Calculated properties

(010)-oriented InGa$_{2}$P$_{2}$Sb surface (Imm2, orthorhombic), d$_{slab}$ = 10.3 Å
functional: DFT (LDA)
ionisation energy: 4.56 eV

CdAt$_{2}$ (R$\bar{3}$m, rhombohedral), 2D slab, 1 ML
functional: rVV10
ionisation energy: 5.87 eV

Cd$_{2}$HgTe$_{3}$, slab cut parallel to the (010) plane, approx. thickness: 14 Å, orientation: {110} (parent cubic basis), substitution: Se for outermost Te
functional: hybrid DFT (HSE06)
ionisation energy: 5.65 eV

SrZnCl4 (I41/a), (001) surface, 7.1 Å film
functional: DFT-PBEsol
ionisation energy: 7.57 eV

(11$\bar{2}$0)-oriented V$_{2}$SiN$_{2}$S$_{2}$ surface (P$\bar{6}$m2, hexagonal), d$_{slab}$ = 6.0 Å
functional: DFT-PBEsol
ionisation energy: 5.53 eV

(100)-oriented Cs$_{2}$NiBr$_{5}$ surface (I4mm, tetragonal), d$_{slab}$ = 18.8 Å
functional: hybrid DFT (HSE06)
ionisation energy: 6.79 eV

(100)-oriented Ca$_{4}$BiTe$_{2}$Br surface (I4/mmm, tetragonal), d$_{slab}$ = 12.5 Å
functional: DFT (r2SCAN)
ionisation energy: 4.22 eV

BaZrN$_{2}$, slab cut parallel to the (100) plane, about 10 Å thick, with lead in place of the outermost barium
functional: DFT (r2SCAN)
ionisation energy: 4.14 eV

(11$\bar{2}$0)-oriented MgCd$_{3}$S$_{2}$Se$_{2}$ surface (R3m, rhombohedral), d$_{slab}$ = 6.3 Å
functional: hybrid DFT (HSE06)
ionisation energy: 6.35 eV

SrAs (Immm), (100) surface, 9.1 Å film
functional: HISS
ionisation energy: 3.14 eV

rhombohedral lithium hexachloroiridate(IV) (R-3), nanosheet, 1 layer
functional: PBEsol+SOC
remark: doubtful
ionisation energy: 6.92 eV

Ba3IrO6, (010) film, about 12 Å thick (on the ordered crystal's own axes), with S for the outermost O
functional: hybrid DFT (HSE06)
ionisation energy: 4.59 eV

(001)-oriented InAlSe$_{2}$ surface (C2/c, monoclinic), d$_{slab}$ = 17.2 Å
functional: TASK
ionisation energy: 5.16 eV

(001)-oriented AuGaTe$_{3}$ surface (P$\bar{1}$, triclinic), d$_{slab}$ = 12.5 Å
functional: DFT (r2SCAN)
ionisation energy: 5.00 eV

(101)-oriented PtTe surface (P4$_{2}$/mmc, tetragonal), d$_{slab}$ = 13.6 Å
functional: HISS
ionisation energy: 5.44 eV

ZrSe$_{2}$I$_{2}$, 2D slab
functional: DFT (LDA)
ionisation energy: 6.00 eV

HgZn2S3 (R3m), (11-20) surface, 5.8 Å film
functional: DFT (r2SCAN)
ionisation energy: 6.26 eV

(100)-oriented Cs$_{4}$RhO$_{4}$ surface (I4/m, tetragonal), d$_{slab}$ = 17.2 Å
functional: r2SCAN+D3(BJ)
remark: not the ground state
ionisation energy: 1.94 eV

Mg$_{2}$BN$_{2}$Br, slab cut parallel to the (010) plane, about 10 Å thick, with aluminum in place of the outermost boron
functional: WC
ionisation energy: 4.92 eV

Bi3InSe6 (P21/m), (010) surface, 6.2 Å film
functional: hybrid DFT (HSE06)
ionisation energy: 6.02 eV

(010)-oriented PdSeI$_{2}$ surface (P$\bar{1}$, triclinic), d$_{slab}$ = 12.7 Å
functional: hybrid DFT (HSE06)
ionisation energy: 6.04 eV

(110)-oriented TlInF$_{3}$ surface (C2/m, monoclinic), d$_{slab}$ = 16.7 Å
functional: DFT-PBEsol
ionisation energy: 5.83 eV

(010)-oriented In$_{3}$GaNAs$_{3}$ surface (Cm, monoclinic), d$_{slab}$ = 10.1 Å
functional: hybrid DFT (HSE06)
ionisation energy: 5.34 eV

(11$\bar{2}$0)-oriented NaTl$_{2}$CrCl$_{6}$ surface (P$\bar{3}$m1, trigonal), d$_{slab}$ = 6.9 Å
functional: HISS
ionisation energy: 8.13 eV